amorphous oxide of Ga and Zn in the atomic ratio 1:5, O atom (bonded to 2 Ga and 2 Zn; to 2 Ga and 1 Zn without the defect; 3.09 Å from the defect) at an O vacancy holding one H (charge -1; as H on metal; the missing O was bonded to 4 Zn; nearest metals Zn at 1.6 Å, Zn at 1.8 Å, Zn at 1.8 Å, Zn at 2.5 Å and Zn at 3.4 Å) by HSE06 on r²SCAN geometries (remark: such values missed their lab check; a learned potential made the glass; metals trap two of the electrons, and in HSE06 such forms are almost never as stable as charge +1) → ¹⁷O quadrupolar coupling constant C_Q 3.84 MHz
extra Ir atom in porous organosilicate glass (SiCOH) with two methyl groups to three Si, charge +1, mean over cells by DFT-r2SCAN (remark: the glass is a bond-switching model; a saddle is unconfirmed) → Bader charge of Ir at the transition state of migration 0.34 e, total spin moment at the transition state (TS) of the hop 0.0 Bohr magnetons, first-neighbor distance of Ir at the saddle point for migration 1.56 Å, deformation energy of the glass at the diffusion transition state 7.66 eV
cubic Y2O3 in No. 206, vacancy-assisted diffusion of substitutional carbon on oxygen sites, path: the lowest for long-range travel, charge -2 by DFT-PBEsol (remark: not checked against measurements) → migration barrier E_m 2.13 eV
gaseous Ta(tBu)F4, name: (tert-butyl)tetrafluorotantalum by G0W0@ωB97X-D3(BJ)//ωB97X-D3(BJ) (remark: not checked against measurements) → binding energy of occupied level 13, counted from the highest, with levels of like energy grouped 16.3 eV, binding energy of occupied level 14, counted from the highest, with levels of like energy grouped 16.3 eV, binding energy of occupied level 15, counted from the highest, with levels of like energy grouped 16.8 eV, binding energy of occupied level 16, counted from the highest, with levels of like energy grouped 17.1 eV, binding energy of occupied level 17, counted from the highest, with levels of like energy grouped 18.7 eV, binding energy of occupied level 18, counted from the highest, with levels of like energy grouped 23.0 eV
reaction MoCp(CO)2(NO)* → MoCp(CO)(NO)* + CO* on Mo(110) precovered with 4.6 NH per nm², 1.75 nm² cell by r²SCAN+rVV10//rev-vdW-DF2 (remark: the same calculation in rev-vdW-DF2 missed its lab check on clean surfaces' barriers; an adsorbed state may be short-lived) → E_a from the adsorbed reactant 0.45 eV
amorphous oxide of In and Zn in the atomic ratio 1:2, O atom (bonded to 2 In and 1 Zn; 3.20 Å from the defect) at an O vacancy (charge 0; the missing O was bonded to 1 In and 3 Zn; nearest metals Zn at 1.7 Å, In at 2.4 Å, Zn at 2.4 Å, Zn at 2.7 Å and Zn at 3.0 Å) by LAK on r²SCAN geometries (remark: such values missed their lab check; a learned potential made the glass) → ¹⁷O quadrupolar coupling constant C_Q 4.54 MHz
bond-cleaving attack of HF, accompanied by HCl, on the Si–N bond of the Si3N4 cluster model SiH(OH)2-NHSiH3 in water, 3 further explicit waters, etchant at 1 mol/L, its parts already together, associative path by ωB97M-V/SMD//B3LYP-D4 (remark: this method missed its lab check; ωB97M-V's Si-N barriers are far below those from measured etch rates) → electronic part (gas phase) of the Gibbs activation barrier at 25 °C -66.7 kJ mol⁻¹, continuum solvation correction ΔΔG_solv to the free-energy barrier at 25 °C 18.6 kJ mol⁻¹, vibrational zero-point term in the activation Gibbs energy at T = 25 °C 16.5 kJ mol⁻¹, thermal contribution to the activation enthalpy (excluding zero-point energy) at 25 °C -0.9 kJ mol⁻¹, entropic component of the activation free energy (−TΔS, 25 °C) 54.6 kJ mol⁻¹
intermetallic AuAl2 in No. 225, free-standing (110) slab, 0.21 nm thick,, 1 atomic layer by PBEsol on rescaled r²SCAN geometries (remark: this method missed its lab check on elements' work functions) → work function 4.33 eV
wurtzite GaN in P63mc, B on Ga's site next to P on N's site, charge +1, spin 1/2, about Cs symmetry, nucleus: Ga with 3 N at 1.92 to 1.93 Å and 1 P at 2.25 Å, 2.25 Å from the atom with the most spin, mean of 2 alike by DFT-HSE06 (remark: this charge is never the stable one; the isotropic part lacks core polarization) → isotropic hyperfine parameter a(⁶⁹Ga) -38.2 MHz, axial hyperfine coupling constant b of ⁶⁹Ga (with A∥ = a + 2b) 4.20 MHz
bare anatase-phase TiO2 (101) substrate, surface O atom (bonded to 3 Ti, and to Cl of the adsorbate; 0.5 Å below the adsorbate-free surface's top heavy atom) beside intact adsorbed ClF3, coverage 0.86 per nm² by r²SCAN+rVV10 (remark: at best metastable, as a reacted form is lower) → shortest O-Ti bond distance 2.05 Å, largest bonded O–Ti distance 2.11 Å, O–Cl bond length to the adsorbate 2.03 Å
TaN in Fm-3m by DFT-r2SCAN (remark: not checked against measurements) → area-normalised bulk conductance in the ballistic limit ([1-10] direction, 300 K) 1.65 ×10¹⁵ S/m²
an N dangling bond (backed by two Si) with S in place of the N near the interface of Si3N4 on Si(001), 4.1 Å into the amorphous Si3N4 from interface 2 by HISS (remark: one site in one model; not checked against measurements) → passivation reaction energy (negative if exothermic) exchanging atoms with orthorhombic S8 and N2 molecules (Fermi level at mid-gap of Si) 0.29 eV
carbon substituting for oxygen together with added hydrogen near the amorphous HfO2/amorphous InGaZnO4 interface, 6.7 Å into the amorphous InGaZnO4 from interface 1 by DFT-HSE06 (remark: one site in one model; includes a wider rearrangement of the stack; the passivant doesn't stay bonded at the defect; an unsure charge correction; its depth differs with its charge; not checked against measurements) → hydrogen binding energy (positive when bound, relative to the free atom) for a charge-conserving reaction at q = +4 2.09 eV
amorphous In-Ga-Zn-O (In:Ga:Zn = 1:4:1), O atom (bonded to 1 Ga and 2 Zn; 3.31 Å from the defect) at an O vacancy (charge 0; the missing O was bonded to 3 Ga and 1 Zn; nearest metals Ga at 1.4 Å, Ga at 1.8 Å, Ga at 2.4 Å, Zn at 2.5 Å and Ga at 3.7 Å) by DFT-r2SCAN (remark: such values missed their lab check; a learned potential made the glass) → ¹⁷O quadrupolar coupling constant C_Q 4.72 MHz, η_Q 0.42
hydrolytic cleavage of the Ge–O bond in a Ge(OH)3-OSiH3 cluster representing the oxide of SiGe in water, 4 further explicit waters, in pure water, associative path by PBE0-D3(BJ)/SMD//B3LYP-D4 (remark: this method missed its lab check) → relative Gibbs energy of the pre-reactive complex (25 °C, separated reactants as zero) 12.6 kJ mol⁻¹, Gibbs energy change from the separated reactants to the first intermediate (adduct) at 25 °C 34.5 kJ mol⁻¹, ΔG of the second intermediate vs. separated reactants (adduct, 25 °C) 49.0 kJ mol⁻¹, Gibbs free energy change for forming the third intermediate (adduct) from the isolated reactants at 25 °C 47.3 kJ mol⁻¹, G_rel of the product complex (25 °C, reference: infinitely separated reactants) 20.3 kJ mol⁻¹
CH2CH2I adsorbate on Ir(111) precovered with acetylacetonate (acac) at an areal density of 3.1 nm⁻², 1.61 nm² cell, acac: acetylacetonate by rev-vdW-DF2 (remark: this method missed its lab check on clean surfaces; the layer rearranges into a higher form than its reference, and a lower one may exist; an adsorbed state may be short-lived; the layer has a lower arrangement that the search missed; the search may have missed a lower arrangement of the layer; the clean surface's cell may differ in width) → adsorption energy difference from the bare surface (positive if weaker) 0.72 eV